First-principles data

[r2SCAN meta-GGA] CrAu6In (space group P4/mmm): smallest gold–gold separation d_min = 2.88 Å, minimum Cr–Au interatomic distance = 2.88 Å, minimum Au–In interatomic distance = 2.93 Å
[r2SCAN meta-GGA] Cu2PdSiSe4 (space group I-42m): minimum Si–Se interatomic distance = 2.29 Å, minimum Cu–Se interatomic distance = 2.40 Å, minimum Pd–Se interatomic distance = 2.51 Å
[r2SCAN+rVV10] Bi9Sb (space group Cm): minimum Bi–Sb interatomic distance = 2.99 Å, smallest bismuth–bismuth separation d_min = 3.06 Å
[r2SCAN meta-GGA] Sr2Au4Ga3Al (space group P-4m2): minimum Au–Ga interatomic distance = 2.60 Å, minimum Au–Al interatomic distance = 2.62 Å, minimum Sr–Ga interatomic distance = 3.42 Å
[r2SCAN meta-GGA] Ca3Rh2Pd2As4 (space group P-3m1): minimum Rh–As interatomic distance = 2.39 Å, minimum Pd–As interatomic distance = 2.40 Å, minimum Ca–As interatomic distance = 3.09 Å
[r2SCAN meta-GGA] lutetium hafnate (space group C2/m): minimum Hf–O interatomic distance = 1.93 Å, minimum Lu–O interatomic distance = 2.15 Å
[r2SCAN meta-GGA] BiPtAlO6 (space group P-31c): minimum Al–O interatomic distance = 1.89 Å, minimum Pt–O interatomic distance = 1.99 Å, minimum Bi–O interatomic distance = 2.16 Å
[r2SCAN meta-GGA] Ta2NbRu (space group Fm-3m): minimum Ta–Nb interatomic distance = 2.78 Å, minimum Ta–Ru interatomic distance = 2.78 Å
[r2SCAN+rVV10] NbSBr3 (space group C2/c): smallest sulfur–sulfur separation d_min = 2.03 Å, minimum Nb–S interatomic distance = 2.44 Å, minimum Nb–Br interatomic distance = 2.51 Å
[r2SCAN+rVV10] Cs3K3PbI8 (space group R-3m): minimum Pb–I interatomic distance = 3.26 Å, minimum K–I interatomic distance = 3.50 Å, minimum Cs–I interatomic distance = 3.79 Å
[r2SCAN meta-GGA] EuTiN2 (space group Pmmn): minimum Ti–N interatomic distance = 1.87 Å, minimum Eu–N interatomic distance = 2.47 Å
[r2SCAN meta-GGA] Cu2Au8Sn (space group C2/m): minimum Cu–Au interatomic distance = 2.68 Å, minimum Au–Sn interatomic distance = 2.81 Å
[r2SCAN meta-GGA] Ba2Pd2Ga3 (space group C2/m): minimum Pd–Ga interatomic distance = 2.57 Å, minimum Ba–Pd interatomic distance = 3.25 Å
[r2SCAN meta-GGA] Mg16MnAl12 (space group Cm): smallest aluminum–aluminum separation d_min = 2.63 Å, minimum Mn–Al interatomic distance = 2.72 Å, minimum Mg–Al interatomic distance = 2.82 Å, minimum Mg–Mn interatomic distance = 2.93 Å, smallest magnesium–magnesium separation d_min = 2.99 Å
[r2SCAN+rVV10] C5H9ClN6O2 (space group P21): minimum H–N interatomic distance = 1.01 Å, minimum C–H interatomic distance = 1.09 Å, minimum O–N interatomic distance = 1.22 Å, minimum C–N interatomic distance = 1.28 Å, minimum H–Cl interatomic distance = 2.05 Å
[r2SCAN meta-GGA] Cs2KIn3F12 (space group R-3m): minimum In–F interatomic distance = 2.01 Å, minimum K–F interatomic distance = 2.73 Å, minimum Cs–F interatomic distance = 2.94 Å